formula, system, theory, remark, "log10 of the site-normalised net rate (s⁻¹) at 150 °C, parallel reactions not considered", "log10 of the site-normalised net rate (s⁻¹) at 250 °C, parallel reactions not considered", "log10 of the site-normalised net rate (s⁻¹) at 350 °C, parallel reactions not considered"
amorphous Al2O3 with 7.2 OH per nm², "reaction [C5H7O2]* + Mo(C6H6)2 → [C5H7O2]Mo(C6H6)* + C6H6 at a full inhibitor layer of acetylacetone (enol) (bound by Hacac + OH* → C5H7O2* + H2O; 3.6 per nm²), less one molecule per cell,, 1.11 nm² cell, gas at 10 Pa", transition-state theory on HSE06-D3(BJ)//r²SCAN+rVV10, not checked against measurements; a lower path may exist; a structure isn't fully relaxed; an unconfirmed saddle; one patch of a glass that a learned potential made; the slab has a lower form; with estimated vibrations, -23.6, -18.9, -15.7
a-SiO2 (4.1 OH/nm²), "reaction [C7H18NO2Si]* + Ru(tmm)(CO)3 → [C7H18NO2Si]Ru(tmm)(CO)2* + CO (Ru(tmm)(CO)3 = tricarbonyl(trimethylenemethane)ruthenium) at a full inhibitor layer of (3-aminopropyl)triethoxysilane (bound by APTES + H* → SiC7H18NO2* + C2H6O; 1.4 per nm²), supercell area 1.45 nm², p_gas = 10 Pa", transition-state theory on HSE06-D3(BJ)//r²SCAN+rVV10, not checked against measurements; an unconfirmed saddle; one patch of a glass that a learned potential made; other bonds change too; the slab has a lower form; with estimated vibrations, -15.1, -12.5, -10.8